DFT (r2SCAN) run on TlPdF3 in Pm-3m finished: Pd–F nearest-neighbor distance = 2.15 Å, Tl–F nearest-neighbor distance = 3.04 Å